{"formula": "Ga2In3Te3Se2", "sg": "No. 139", "case": "(100) face, 4.2 Å film", "xc": "HSE06 hybrid DFT", "remark": "doubtful", "near-Fermi-level density of states (DOS, window half-width ≈ 0.2 eV) [states/eV per atom]": 0.231}
{"formula": "rock salt InAs", "sg": "No. 225", "case": "Au_i⁰, 32-atom cell", "xc": "HSE06 hybrid DFT", "near-Fermi-level density of states (DOS, window half-width ≈ 0.4 eV) [states/eV per atom]": 0.393}
{"formula": "BiScTe3", "sg": "No. 160", "xc": "DFT-LDA", "computed energy gap [eV]": 0.7}
{"formula": "FeMnB2", "sg": "No. 38", "case": "(010) face, 7.2 Å film", "xc": "r²SCAN+rVV10", "near-Fermi-level density of states (DOS, window half-width ≈ 0.2 eV) [states/eV per atom]": 0.423, "spin polarisation in the vicinity of the Fermi level [%]": -26.50, "max. atomic spin moment ms [μB]": 3.333}
{"formula": "CoPt2Al4", "sg": "R-3m", "case": "neutral Pt vacancy, 28-atom cell, from the pure elements", "xc": "DFT (PBEsol)", "formation enthalpy [eV]": 3.4}
{"formula": "Pt2La3Ge4", "sg": "No. 12", "xc": "MS2", "remark": "doubtful: it includes the strain energy of another functional's geometry", "enthalpy of formation [eV/atom]": -1.0}
{"formula": "Mo3WS2Se6", "sg": "No. 6", "case": "V_Se⁰ (site 1 of 6), 24-atom cell, from the pure elements", "xc": "r2SCAN meta-GGA", "remark": "doubtful: it includes the strain energy of another functional's geometry", "formation enthalpy [eV]": 2.9}
{"formula": "Al2Fe", "sg": "No. 227", "case": "Al_Fe⁰, 24-atom cell", "xc": "HSE12s", "near-Fermi-level density of states (DOS, window half-width ≈ 0.4 eV) [states/eV per atom]": 0.336}
{"formula": "PdFeNb2", "sg": "No. 123", "case": "(110) face, 4.0 Å film", "xc": "DFT (PBEsol)", "surface energy σ [J m⁻²]": 2.4}
{"formula": "Sn4ZrS2Se8", "sg": "No. 8", "case": "2D form, 2 layers", "xc": "r²SCAN+D3(BJ)", "⟨dNN⟩ [Å]": 2.659, "thickness d from the bottommost to the topmost atom [Å]": 9.581, "avg. interlayer spacing [Å]": 6.225}
{"formula": "ZnNi2Ca2", "sg": "No. 71", "xc": "rev-vdW-DF2", "computed energy gap [eV]": 0.0}
{"formula": "ordered Cd0.5Hg0.5S", "case": "(100) surface slab, about 10 Å thick ({110} on the underlying cubic axes), with Se for the outermost S", "xc": "DFT (PBEsol)", "valence band maximum below the vacuum level [eV]": 5.4}